Calculated properties

According to ωB97M-V//r2SCAN+rVV10, Sn(NMe2)4 adsorbed on bare β-Ga2O3(010) (adsorbed as the whole molecule, 0.73 per square nanometre) (remark: not checked against measurements; partly dissociated, with a bond stretched by over 18%; the surface is metastable, as it has a lower form) has an E_ads (negative for stable adsorption) of -4.84 eV.
According to ωB97X-D3(BJ), the gas-phase reaction Mo(MeCp)(CO)2(NO) + Si(NH2)4 → Mo(NH2)(CO)2(NO) + Si(NH2)3(cyclo[C(CH3)CHCHCHCH]) (second reactant: a molecular model of an amino group; surface modeled: silicon nitride) (remark: another of the model's groups binds in the highest saddle, which may lie too low) has a S(TS) − ΣS(isolated starting reactants) at 298 K and 1 bar for step 1 of 2 on the singlet path of -224.4 J/(mol K) and a zero-point vibrational energy (ZPVE) of the transition state relative to the separated reactants for singlet step 1 of 2 of 13.3 kJ/mol.
At the r2SCAN+rVV10 level, the reaction SiMe2Cl2 → SiC2H6* + Cl* + Cl* (SiMe2Cl2 = dichlorodimethylsilane) on bare tungsten(110) (1.13 nm² surface unit cell) (remark: not checked against measurements) shows an energy change from isolated reactants to adsorbed products, surface annealed of -3.71 eV.
According to HSE, an Arᵢ center in zinc-blende InP (space group F4̄3m, No. 216) has a d_min(Ar–In), q = 0 of 2.73 angstrom.
At the transition-state theory on rev-vdW-DF2//r2SCAN+rVV10 level, the reaction N-H* + CoCp2 → N-Co(C5H5)* + CpH (CoCp2 = bis(cyclopentadienyl)cobalt) on amorphous Si₃N₄, surface groups: 4.3 NH₂/nm² + 4.3 NH/nm² (supercell area 1.16 nm², p_gas = 10 Pa) (remark: this method missed its lab check on sticking probabilities; a lower path may exist; a spin crossing wasn't calculated; its edge-sharing tetrahedra may be unusually reactive; its electronic state is in doubt; one patch of a glass that a learned potential made; the slab has a lower form) shows a log10(net TOF / s⁻¹) at 150 °C, without competing reactions of -14.7, a log10(net TOF / s⁻¹) at 250 °C, without competing reactions of -11.9, a log10(net TOF / s⁻¹) at 350 °C, without competing reactions of -9.3 and a log10(net TOF / s⁻¹) at 450 °C, without competing reactions of -7.6.
According to HSE06 at r2SCAN's lattice, the Hᵢ–C_Si pair in 4H-SiC (space group P6₃mc, No. 186) (4H polytype, charge +1, Cs symmetry, local vibrational mode: the 2nd highest of 6) (remark: may lie within the host's longitudinal optical band) has a harmonic wavenumber for a supercell of 96 lattice sites with single-k-point sampling of 1035 cm^-1.
At the transition-state theory on HSE06-D3(BJ)//r2SCAN+rVV10 level, the reaction O-[C3H9Si]* + MoCl5 → O-MoCl4* + [C3H9Si]Cl at a full inhibitor layer of (dimethylamino)trimethylsilane (bound by SiMe3(NMe2) + H* → SiC3H9* + C2H7N; 3.0 per nm²), less one molecule per cell, on hydroxylated m-ZrO₂(1̄11) slab carrying 4.5 bridging OH per nm² (supercell area 1.33 nm², p_gas = 10 Pa) (remark: not checked against measurements; an unconfirmed saddle; other bonds change too; with estimated vibrations) shows a log10(net TOF / s⁻¹) at 250 °C, without competing reactions of 0.4, a log10(net TOF / s⁻¹) at 400 °C, without competing reactions of 3.2 and a log10(net TOF / s⁻¹) at 550 °C, without competing reactions of 3.9.
According to HSE06 on r2SCAN geometries, an O atom (bonded to 2 In and 1 Zn; 1.73 Å from the defect) at interstitial H (charge -1; as a hydroxyl; nearest metals Zn at 2.6 Å, In at 2.6 Å, In at 2.7 Å, Ga at 3.0 Å and In at 3.4 Å) in amorphous InGaZnO₄ cooled from the melt at 270 K/ps (remark: such values missed their lab check; a learned potential made the glass; metals trap two of the electrons, and in HSE06 such forms are almost never as stable as charge +1) has a ¹⁷O QCC (C_Q) of 3.23 MHz.
According to HISS, an Au_Hf center in m-HfO₂ (M_tot = 0 μ_B at q = +1, M_tot = 1 μ_B at q = 0, metastable state at q = 0) (remark: one charge is never the lowest (negative U); the host also self-traps holes; such values missed their lab check) has a vertical PL energy, valence band hole captured by the defect at q = 0 of 0.71 eV and a vertical photoionisation energy for hole release from charge state +1 of 3.59 eV.
At the r²SCAN level, an O atom (neighbours Zn at 1.92 Å (which has 4 O), Zn at 2.00 Å (5 O), In at 2.02 Å (4 O); 2.41 Å from the defect) at an O vacancy holding one H (charge -1; as H on metal; the missing O was bonded to 1 Ga and 2 Zn; nearest metals Ga at 1.5 Å, Zn at 1.7 Å, Zn at 1.8 Å, Zn at 2.7 Å and Ga at 3.3 Å) in amorphous multicomponent oxide with In, Ga and Zn cations in a mole ratio of 1:3:6 (remark: not checked against measurements; a learned potential made the glass; metals trap two of the electrons, and in HSE06 such forms are almost never as stable as charge +1; without the cell's charged background, about 0.2 eV higher per unit of positive charge; with the core hole its sign may differ) shows an initial-state chemical shift of the O 1s binding energy from its mean in the defect-free film of -0.40 eV and a defect-induced initial-state shift in the O 1s binding energy of the same atom of -0.87 eV.
At the r²SCAN level, the Sn_Ga–Li_Ga pair in wurtzite GaN (charge 0, C1 symmetry, local vibrational mode: the 4th highest of 5, in a phonon gap) (remark: its lab check passed, but had no case like this) shows a harmonic frequency shift on replacing the defect's ⁷Li with ⁶Li of 8.1 cm^-1 and a change in harmonic vibrational frequency upon ¹⁵N labeling of one ¹⁴N located 1.99 Å from the Li of the defect of -3.2 cm^-1.
At the LAK on r2SCAN geometries level, an In atom (neighbours O at 2.02, 2.08, 2.11, 2.14 and 2.57 Å; nearest metal Zn at 3.06 Å; 5.0 Å from the defect) at an O vacancy (charge +1; the missing O was bonded to 2 In and 1 Ga; nearest metals In at 2.1 Å, Ga at 2.5 Å, In at 2.6 Å, Zn at 3.1 Å and In at 4.0 Å) in amorphous multicomponent oxide with In, Ga and Zn cations in a mole ratio of 1:1:2 (remark: not checked against measurements; a learned potential made the glass; the isotropic part lacks core polarization; this form is never the stable one in HSE06) shows a ¹¹⁵In isotropic hyperfine coupling constant of 41.9 MHz, an A_min(¹¹⁵In) (hyperfine principal value of smallest magnitude) of 40.8 MHz, an A_mid(¹¹⁵In) (hyperfine principal value of intermediate magnitude) of 41.2 MHz and a largest-magnitude principal value of the ¹¹⁵In hyperfine tensor of 43.7 MHz.
At the r²SCAN level, wurtzite-type GaN with scandium substituted on 33.3% of the cation sites (stress-free, Ga₃₂Sc₁₆N₄₈ SQS supercell, one configuration) (remark: not checked against measurements) shows a vL along c at constant D of 7.13 km s⁻¹.
According to ωB97M-V//ωB97X-D3(BJ), the gas-phase dissociative electron attachment e⁻ + Hf(EtCp)(NMe2) → Hf(NMe2) + EtCp⁻ (remark: not checked against measurements; spin-contaminated) has a 0 K thermochemical threshold energy of 2.49 eV.
At the r2SCAN-D4/SMD//B3LYP-D4 with no outer waters level, the aqueous conversion of [Ga(HO2)(OH)(H2O)4]⁺ (octahedral, singlet, ligand bound by 1 O, protonated at O) to [Ga(HO2)(OH)(H2O)3]⁺ (trigonal bipyramidal, singlet, ligand bound by 1 O, protonated at O) (balanced by liquid water; ligand, in any protonation state: peroxide) (remark: not checked against measurements) shows a ΔG°(25 °C) of 14.9 kJ/mol.
According to rev-vdW-DF2, Ir(CO)₂ on the Al/Ir-terminated (110) surface of IrAl has a Bader charge on the adsorbate (net) of -0.88 e, a change in work function due to adsorption of one adsorbate per 1.02 nm² of 0.31 eV and a harmonic ν_max of the adsorbate of 2008 cm^-1.
According to ωB97M-V/SMD//B3LYP-D4 with 12 explicit outer waters, aqueous [In(NH3)2(OH)(H2O)3]²⁺ (octahedral, singlet) has a net intrinsic atomic orbital charge of the outer-sphere water molecules of 0.37 e.
At the PBE0-D3(BJ)//ωB97X-D3(BJ) level, the gas-phase silylation Co(acac)2 + SiH4 → Co(SiH3)(acac) + Hacac (Hacac: acetylacetone (enol), acac: acetylacetonate) (remark: not checked against measurements; the saddle lies below the separated products) shows a transition-state enthalpy relative to the free reactants at 298 K for the quartet pathway of 138.2 kJ/mol.
According to PBE0-D3(BJ), the gas-phase reaction Ca(triaz)2 → Ca(triaz) + triaz (triaz: 1,3-diisopropyltriazenido) (remark: not checked against measurements) has a bond dissociation enthalpy at 298 K of 402.4 kJ/mol and a ΔS_rxn at 298 K and 1 bar of 198 J/(mol K).
At the CCSD(T)//ωB97X-D3(BJ) level, the gas-phase dissociative ionization e⁻ + AlEt → Al + C2H5⁺ + 2 e⁻ (remark: not checked against measurements) shows a 0 K thermochemical threshold energy of 10.86 eV.
At the one-shot HSE06 on r2SCAN+rVV10 orbitals and geometries level, a free-standing (001) film of 6 cation layers cut from brookite (Pbca) TiO2 (indexed on a 9.2 × 5.4 × 5.1 Å cell, with 7 H2O taken up on each face per 50 Å² cell) (remark: not checked against measurements; some molecules are loosely bound and turn easily; sensitive to the arrangement of H; one-shot gaps come out too wide in this compound; the k-mesh can miss a band edge) shows an electron affinity referenced to the mean vacuum level of the two surfaces of 3.27 eV and a computed E_gap (counting any surface states) of 4.33 eV.
According to r²SCAN, Ti-for-Rh substitution at the Σ5 (310)[001] symmetric tilt grain boundary in RhAl of CsCl type (substitutional at a Rh site 1.3 Å from the GB plane, one solute per 0.84 nm²) (remark: not checked against measurements) has a ΔE_seg from a substitutional site in bulk RhAl (negative = attractive) of -1.35 eV.
According to r2SCAN+rVV10, the ligand transfer F* + SnCl4 → Cl* + SnFCl3, which hands Cl to a top Al atom (originally bonded to 5 F) on α-AlF₃(011̄2) (CN = 5 site) (surface unit cell of 1.92 nm²) (remark: not checked against measurements) has a binding energy of the reactant on the surface before reaction (negative if bound) of -1.50 eV.
At the r2SCAN-D4//ωB97X-D3(BJ) level, gaseous TiF (name: titanium monofluoride) shows a VIE of 7.19 eV.
According to ωB97M-V/SMD//B3LYP-D4, the third transition state in the aqueous cleavage of the Al-Sb bond of Al(OH)2(H2O)-SbH2 (a cluster model of AlSb) by HBr (3 further explicit waters, etchant at 1 mol/L, its parts already together, a path on which the metal first binds the new group; at this point: H transfer) has an IAO atomic charge at the Al centre of 1.38 e and a partial charge on the leaving antimony from intrinsic atomic orbital analysis of -0.22 e.
At the r2SCAN + Boltzmann transport with electron-phonon scattering level, Ni2Si (space group Pnma) (axes b < a < c) (remark: this method missed its lab check) shows a phonon-limited electrical resistivity along a at 295 K of 17.4 micro-ohm cm, a phonon-limited electrical resistivity along b at 295 K of 16.7 micro-ohm cm, a ρph along the c axis at 295 K of 20.0 micro-ohm cm, a phonon-limited ρ (295 K, from direction-averaged σ) of 17.9 micro-ohm cm and an electron mean free path λ at 295 K, from the ρλ product and the phonon-limited resistivity of 6.39 nm.
At the PBEsol on HSE06 geometries level, B on Si's site next to Pt on Si's site in diamond cubic Si (space group Fd-3m) (charge 0, spin 1/2, about C3v symmetry, nucleus: Si with 4 Si at 2.35 to 2.40 Å, 3.64 Å from the atom with the most spin, mean of 3 alike) (remark: the isotropic part lacks core polarization) shows an isotropic ²⁹Si hyperfine parameter A_iso of -29.0 MHz and a ²⁹Si dipolar hyperfine coupling T (A∥ = a_iso + 2T) of -4.94 MHz.
At the r2SCAN with semicore states level, an O atom (bonded to 3 In and 1 Zn at 2.02 to 2.24 Å) in amorphous multicomponent oxide with In, Ga and Zn cations in a mole ratio of 2:1:2 (defect-free quenched configuration #2) (remark: such values missed their lab check; a learned potential made the glass) shows a ¹⁷O QCC (C_Q) of -2.28 MHz.
According to r²SCAN, (111) cleavage through a layer of substitutional Cu on Pt sites in Pt (space group Fm3̄m, No. 225) (Γ_Cu = 3.72 nm⁻² (1 per 4 primitive 2D cells), cell charge q = 0, cleaved between atomic planes spaced by 2.27 Å) (remark: a lower, probably false magnetic state was set aside) has a traction at a rigid opening displacement of 0.25 Å of 24.2 GPa, a traction at a rigid opening displacement of 0.45 Å of 28.9 GPa, a traction at a rigid opening displacement of 0.65 Å of 27.1 GPa, a traction at a rigid opening displacement of 0.9 Å of 21.8 GPa, a traction at a rigid opening displacement of 1.4 Å of 11.6 GPa and a traction at a rigid opening displacement of 2.2 Å of 3.60 GPa.
According to transition-state theory on rev-vdW-DF2//r2SCAN+rVV10, the reaction MoCl5 → MoCl4* + Cl* at a full inhibitor layer of acetylacetone (enol) (bound by Hacac → C5H7O2* + ½ H2; 2.7 per nm²), less one molecule per cell, on bare Cu(111) (1.48 nm² cell, gas at 10 Pa) (remark: not checked against measurements; an unconfirmed saddle; the product can fall back, so it assumes a further step that takes 1 s; with estimated vibrations) has a log10(net TOF / s⁻¹) at 250 °C, without competing reactions of 0.0, a log10(net TOF / s⁻¹) at 400 °C, without competing reactions of 0.1 and a log10(net TOF / s⁻¹) at 550 °C, without competing reactions of 0.2.
At the r2SCAN+rVV10 level, HI adsorbate on a distorted, bare cubic TaN(100) slab (adsorbed as the whole molecule, 0.65 per square nanometre) (remark: the thin slab distorts; the surface is metastable, as it has a lower form; at best metastable, as a reacted form is lower in r2SCAN+rVV10) shows a Bader charge on the adsorbate (net, positive for electron loss) of 0.02 e and an adsorbate-induced work function change of -0.22 eV.
According to PBEsol ΔSCF on r2SCAN+rVV10 geometries, an O atom (bonded to C, and to 2 Mo of the surface) of intact adsorbed CO on clean (110) surface of molybdenum (adsorbed at a surface density of 0.89 × 10¹⁴ per cm²) has an O 1s core-level binding energy relative to EF (calibrated against one experimental peak) of 531.82 eV.